Q: What does HSE06 give for Al₂GaIn₇P₆As₄ (space group C2)?
A: The energy of mixing from In4AlP3As2 and Ga4AlP3As2 in the I-4m2 structure is 5.207 meV/atom.